compound; space group; case; method; remark; result
tetragonal SrTiO3; I4/mcm; Au on Ti's site, charge 0, spin 1/2, about C1 symmetry; hybrid DFT (HSE06); "this charge is never the stable one; some of the distortion may be the host's own"; "total gold spin population 0.43 electrons; total oxygen spin population 0.50 electrons; total strontium spin population -0.01 electrons; total titanium spin population 0.08 electrons"
diamond cubic Si; No. 227; Fe–Au defect pair (Fe(i)–Au(Si)), defect charge -1, total spin 2, approximate point group Cs; DD-PBE0 on HSE06 geometries; the ground state is unsure; "total gold spin population 0.15 electrons; total iron spin population 2.64 electrons; total silicon spin population 1.22 electrons"